When CuAu-ordered GaAlAs2 (P-4m2) (at 1 GPa) is calculated with WC, the calculated band gap is 1.03 eV.